Calculated properties

Within LAK on r2SCAN geometries, an O atom (bonded to 2 In and 2 Zn; 3.43 Å from the defect) at interstitial H (charge -1; as a hydroxyl; nearest metals Zn at 2.7 Å, In at 2.8 Å, Ga at 2.8 Å, In at 3.0 Å and Zn at 3.1 Å) in low-density non-crystalline InGaZnO₄ (mass density 5.24 g/cm³) (remark: such values missed their lab check; a learned potential made the glass; metals trap two of the electrons, and in HSE06 such forms are almost never as stable as charge +1; includes a lasting rearrangement of the glass) is found to have a ¹⁷O QCC (C_Q) of 1.61 MHz.

An O atom (bonded to 2 In, 1 Ga and 1 Zn at 1.91 to 2.30 Å) in amorphous In-Ga-Zn-O (In:Ga:Zn = 2:1:2) (quenched structure 3, no defects) was studied in LAK on r2SCAN geometries (remark: such values missed their lab check; a learned potential made the glass), where its ¹⁷O QCC (C_Q) equals -1.89 MHz.

Within LAK on r2SCAN geometries, an O atom (bonded to 1 In, 1 Ga and 2 Zn; 3.12 Å from the defect) at interstitial H (charge +1; as a hydroxyl; nearest metals Zn at 2.4 Å, In at 2.5 Å, In at 2.8 Å, In at 3.0 Å and In at 3.1 Å) in amorphous In-Ga-Zn-O (In:Ga:Zn = 5:1:3) (remark: such values missed their lab check; a learned potential made the glass) is found to have a ¹⁷O QCC (C_Q) of -1.57 MHz.

Within HSE06 on r2SCAN geometries, an O atom (bonded to 3 In; 2.73 Å from the defect) at interstitial H (charge -1; as H on metal; nearest metals In at 1.8 Å, In at 2.0 Å, In at 3.1 Å, In at 3.4 Å and In at 3.4 Å) in amorphous-phase In₂O₃ (remark: such values missed their lab check; a learned potential made the glass; usually not the lowest form at this charge; includes a lasting rearrangement of the glass) is found to have a ¹⁷O QCC (C_Q) of 6.37 MHz.

Within r2SCAN, an O atom (neighbours Ga at 1.86 Å (which has 5 O), In at 2.24 Å (5 O), In at 2.26 Å (5 O), In at 2.36 Å (6 O); 2.53 Å from the defect) at an O vacancy holding one H (charge +1; as H on metal; the missing O was bonded to 1 In and 2 Ga; nearest metals Ga at 1.9 Å, In at 2.0 Å, Ga at 2.9 Å, In at 3.1 Å and Zn at 3.3 Å) in amorphous In-Ga-Zn-O (In:Ga:Zn = 1:2:1) (remark: such values missed their lab check; a learned potential made the glass; includes a lasting rearrangement of the glass) is found to have a ¹⁷O QCC (C_Q) of 1.91 MHz and an asymmetry η_Q of the quadrupole coupling tensor of 0.58.

Within LAK on r2SCAN geometries, an O atom (bonded to 1 In and 2 Ga at 1.85 to 2.21 Å) in amorphous In-Ga-Zn-O (In:Ga:Zn = 1:3:2) (quenched structure 2, no defects) (remark: such values missed their lab check; a learned potential made the glass) is found to have a ¹⁷O QCC (C_Q) of 4.98 MHz.

An O atom (bonded to 3 In and 1 Zn; 3.65 Å from the defect) at interstitial H (charge +1; as a hydroxyl; nearest metals Zn at 2.2 Å, Zn at 2.3 Å, In at 2.7 Å, In at 2.7 Å and In at 2.8 Å) in amorphous In-Ga-Zn-O (In:Ga:Zn = 4:1:1) was studied in r2SCAN (remark: such values missed their lab check; a learned potential made the glass; includes a lasting rearrangement of the glass; the sign means little, as η is near 1), where its ¹⁷O QCC (C_Q) equals -1.39 MHz and its asymmetry η_Q of the quadrupole coupling tensor equals 0.99.

An O atom (bonded to 2 In and 2 Zn; 3.43 Å from the defect) at an O vacancy holding two H (charge +2; as one H on metal and a hydroxyl; the missing O was bonded to 2 In and 2 Zn; nearest metals In at 2.0 Å, Zn at 2.1 Å, In at 2.7 Å, Zn at 3.3 Å and Zn at 3.4 Å) in amorphous indium-zinc oxide (2:1 In:Zn) was studied in LAK on r2SCAN geometries (remark: such values missed their lab check; a learned potential made the glass), where its ¹⁷O QCC (C_Q) equals 2.66 MHz.

An O atom (bonded to 3 In and 1 Zn; 2.94 Å from the defect) at an O vacancy holding one H (charge +1; as H on metal; the missing O was bonded to 2 In, 1 Ga and 1 Zn; nearest metals Zn at 2.0 Å, In at 2.1 Å, Ga at 2.3 Å, In at 2.5 Å and Zn at 3.2 Å) in amorphous In-Ga-Zn-O (In:Ga:Zn = 3:1:2) was studied in HSE06 on r2SCAN geometries (remark: such values missed their lab check; a learned potential made the glass; the sign means little, as η is near 1), where its ¹⁷O QCC (C_Q) equals -2.01 MHz.

Within r2SCAN, an O atom (bonded to 1 In and 2 Ga at 1.83 to 2.15 Å) in amorphous In-Ga-Zn oxide (In:Ga:Zn = 1:4:1) (defect-free, quenched sample 2) (remark: such values missed their lab check; a learned potential made the glass) is found to have a ¹⁷O QCC (C_Q) of 4.89 MHz and an asymmetry η_Q of the quadrupole coupling tensor of 0.14.

An O atom (bonded to 2 Ga and 2 Zn at 1.92 to 2.13 Å) in amorphous In-Ga-Zn-O (In:Ga:Zn = 2:2:1) (quenched structure 6, no defects) was studied in r2SCAN with semicore states (remark: such values missed their lab check; a learned potential made the glass), where its ¹⁷O QCC (C_Q) equals -3.32 MHz.

An O atom (bonded to 2 In, 1 Ga and 1 Zn; 3.00 Å from the defect) at interstitial H (charge -1; as a hydroxyl; nearest metals Zn at 2.5 Å, Zn at 2.6 Å, Ga at 2.7 Å, In at 2.8 Å and Ga at 3.0 Å) in amorphous In-Ga-Zn-O (In:Ga:Zn = 2:1:1) was studied in LAK on r2SCAN geometries (remark: such values missed their lab check; a learned potential made the glass; the structure isn't a minimum in HSE06; metals trap two of the electrons, and in HSE06 such forms are almost never as stable as charge +1; includes a lasting rearrangement of the glass), where its ¹⁷O QCC (C_Q) equals 1.45 MHz.